Computed values

According to r²SCAN, a Si–B defect pair (SiAl–BAl) in AlN (in the q = +1 charge state) (remark: such values missed their lab check) has a N 1s XPS binding energy shift from the pristine host (initial-state approximation, one atom 1.2 Å away from the defect center) of 0.25 eV, a N 1s binding energy shift from the defect-free crystal in the initial-state approximation, for one atom 2.2 Å from the defect centre (lower value of 2 site types at this distance) of 1.09 eV, a N 1s BE shift vs. defect-free bulk in the initial-state approximation (single atom 2.2 Å from the defect centre, higher-valued of 2 environments at this distance) of 1.18 eV, a N 1s binding energy shift from the defect-free crystal in the initial-state approximation, for one atom 2.4 Å from the defect centre (lower value of 2 site types at this distance) of 1.06 eV, a N 1s BE shift vs. defect-free bulk in the initial-state approximation (single atom 2.4 Å from the defect centre, higher-valued of 2 environments at this distance) of 1.12 eV and a N 1s XPS binding energy shift from the pristine host (initial-state approximation, one atom 3.0 Å away from the defect center) of 1.17 eV. At the r²SCAN level, a vacancy–Hf defect pair (VN–HfSi) in β-Si3N4 (q = +1, N site (3 × Si, 1.73 Å)) (remark: such values missed their lab check) shows a N 1s XPS binding energy shift from the pristine host (initial-state approximation, one atom 3.5 Å away from the defect center) of 0.67 eV. According to r²SCAN, F on N's site in wurtzite GaN in P63mc (charge +2) (remark: such values missed their lab check) has a ΔEB(N 1s) relative to the perfect crystal (initial state, mean of 12 atoms 3.2 Å from the defect centre) of 0.95 eV.